Calculated properties

Q: What does GGA-PBE give for NaTmO2 (I41/amd) (-3% biaxial strain in the (001) plane)?
A: The magnetic moment is 0.5 Bohr magnetons per atom.

Task: estimate the GGA-PBEsol result for ZrSi2O6 (C2, #5).
Answer: atomic volume 16 Å3/atom

Task: estimate the GGA-PBEsol result for InScO3 (C2/m).
Answer: atomic volume 13 Å3/atom

Q: What does GGA-PBE give for SnCu2Co (P4mm, #99)?
A: The atomic volume is 15 Å3/atom.

Task: estimate the GGA-PBE result for In4Ni2Pt2Lu (P63/mmc, #194).
Answer: calculated band gap on the k-point mesh, which may exceed the true gap (0 if below 0.1 eV) 0.00 eV

Q: What does MACE-MPA-0+D3(BJ) (machine-learned potential) give for LuLaO3 (P3m1, #156) (remark: without LO-TO splitting)?
A: The maximum zone-center phonon frequency (no LO-TO splitting) is 515 1/cm.

Q: What does LAK give for GeBi2S2Te2 (Cm, #8)?
A: The calculated energy band gap is 0.4 eV.

Q: What does PET-OMat-S (machine-learned potential) give for LaIr3GeSi (P63/mmc)?
A: The atomic volume is 18 Å3/atom.